Calculated properties

At the r²SCAN level, P substituting for Al at the Σ3 (111)[1-10] symmetric tilt grain boundary in CsCl-type NiAl (one solute atom per 0.57 nm²) (remark: not checked against measurements) shows an impurity segregation energy at the most favourable site with respect to a substitutional lattice site in bulk NiAl (negative = exothermic) of -0.61 eV.